Simulation summary

[r2SCAN] tetragonal PtNi₃Al₄ (I4/mmm), neutral Al monovacancy, 32-atom cell: DOS near EF (about ±0.4 eV) = 0.454 states/eV per atom
[MS-PBEl] L12 TiIr₃ (Pm3̄m), vanadium on the Ti site, 1 in 8: DOS near EF (about ±0.4 eV) = 0.669 states/eV per atom